First-principles data

Compound  Space group  Method  Resistivity times mean free path along worst axis [×10⁻¹⁶ Ω m²]
Zr2Rh5Pt  Pbam  DFT (r2SCAN)  10.5
Ba2AgAu3  Fmmm  DFT (r2SCAN)  38.0
La4Pt3Ga  Pmm2  DFT (r2SCAN)  34.8
Sc4CuS2  Cmcm  DFT (r2SCAN)  47.8
Ni3Te2  C2/m  r²SCAN+rVV10  17.9
Y6Ir5Cu  Immm  DFT (r2SCAN)  21.8
Au4Zn3Ga  I4/mmm  DFT (r2SCAN)  12.8
Pd8Zn3As2  Cmmm  DFT (r2SCAN)  27.5